Computed values

According to r²SCAN+rVV10, a C atom (in C5H5F3O2; bonded to 2 C and O) of reacted trifluoroacetylacetone (enol) (turned into C6H8F3O2 (with CH3 from the slab, on Si)) on (101) surface of α-cristobalite SiO₂ bearing 2.4 trimethylsiloxy and 2.4 OH groups per square nanometer (coverage 0.61 per nm²) (remark: one of several forms of this termination; other products may be lower) has a shortest C–C bond length of 1.34 Å, a largest bond length d(C–C) of 1.49 Å, a d_C-O of 1.35 Å and a z coordinate relative to the highest non-hydrogen atom of the slab without adsorbate of 1.9 Å.